- monoclinic HfO₂, Hᵢ-Nᵢ, net spin 1 μB at charge +1 and 0 μB at charge 0, in a metastable form at charge +1: HSE06 (remark: one charge is never the lowest (negative U)) generalized coordinate change ΔQ, charge states +1/0 4.33 amu^½ Å, max. atomic displacement, +1/0 0.46 Å
- 4H-SiC, Si-site vanadium, on the quasi-cubic site of Si, net spin 1 μB at charge 0 and 2 μB at charge -1: HISS generalized coordinate change ΔQ, charge states 0/-1 0.64 amu^½ Å, max. atomic displacement, 0/-1 0.07 Å
- diamond cubic Si (Fd-3m), interstitial Au, net spin 1 μB at charge 0 and 0 μB at charge -1, in a metastable form at charge -1: r2SCAN (remark: one charge is never the lowest (negative U); one charge would lose its carrier to a band) generalized coordinate change ΔQ, charge states 0/-1 0.23 amu^½ Å, max. atomic displacement, 0/-1 0.01 Å
- GaP, point defect Au_Ga, net spin 2 μB at charge 0 and 1 μB at charge -1: DD-r2SCAN (remark: the spin is unsure) generalized coordinate change ΔQ, charge states 0/-1 2.25 amu^½ Å, max. atomic displacement, 0/-1 0.10 Å
- GaN, point defect Pb_Ga, net spin 0 μB at charge +1 and 1 μB at charge 0: HSE06 generalized coordinate change ΔQ, charge states +1/0 1.11 amu^½ Å, max. atomic displacement, +1/0 0.14 Å
- β-Si3N4 (P63/m), Se on N's site, on the N site with 3 Si neighbours at a mean 1.73 Å, net spin 0 μB at charge +1 and 1 μB at charge 0, in a metastable form at charge +1: HSE06 (remark: one charge is never the lowest (negative U)) generalized coordinate change ΔQ, charge states +1/0 5.08 amu^½ Å, max. atomic displacement, +1/0 0.80 Å
- beta-Ga₂O₃, point defect Cᵢ, net spin 1 μB at charge +3 and 0 μB at charge +2, in a metastable form at charge +3: DD-r2SCAN (remark: one charge is never the lowest (negative U)) generalized coordinate change ΔQ, charge states +3/+2 5.89 amu^½ Å, max. atomic displacement, +3/+2 0.78 Å
- interstitial H near the GeO₂/Ge(001) interface, 4.2 Å into the Ge from interface 1, bonded to 2 Ge at charge +1, bonded to 1 Ge at charge -1: HSE06 (remark: one site in one model; its rebonding leaves an atom further out short of a bond; this method missed its lab check; includes rebonding) offset ΔQ of the potential energy minima in the configuration coordinate diagram, +1/-1 10.5 amu^½ Å
- zinc-blende GaAs (F-43m), Pt on Ga's site, net spin 2 μB at charge +1 and 3 μB at charge 0: DD-r2SCAN (remark: the spin is unsure) generalized coordinate change ΔQ, charge states +1/0 1.76 amu^½ Å, max. atomic displacement, +1/0 0.06 Å
- alpha-quartz SiO₂, point defect V_Si, net spin 1 μB at charge -3 and 0 μB at charge -4, in a metastable form at charge -3: DD-r2SCAN (remark: an unsure charge correction) generalized coordinate change ΔQ, charge states -3/-4 2.22 amu^½ Å, max. atomic displacement, -3/-4 0.21 Å
- sapphire (Al₂O₃), point defect Br_O, net spin 1 μB at charge +4 and 2 μB at charge +3, in a metastable form at charge +3: HSE06 (remark: it has rearranged away from the named sites; one charge is never the lowest (negative U); the spin is unsure; an unsure charge correction) generalized coordinate change ΔQ, charge states +4/+3 3.50 amu^½ Å, max. atomic displacement, +4/+3 0.36 Å
- HfZrO₄ (Pc), point defect V_O, on the O site with 2 Hf + 2 Zr neighbours at a mean 2.19 Å, net spin 1 μB at charge +1 and 0 μB at charge 0, in a metastable form at charge +1: DD-r2SCAN generalized coordinate change ΔQ, charge states +1/0 2.79 amu^½ Å, max. atomic displacement, +1/0 0.11 Å